| crystal | system | theory | remark | stacking energy relative to AbA Bc [meV per unit cell] | interlayer spacing d (between the facing atomic planes) [Å] |
|---|---|---|---|---|---|
| bilayer of boron phosphide on WSSe (Se-W-S from the bottom) in AbA Ab stacking | stacking order: bottom → top, anions: uppercase, in-plane lattices: strained to match | optB86b-vdW | not checked against measurements; sensitive to the choice of valence shells | 45.32 | 3.605 |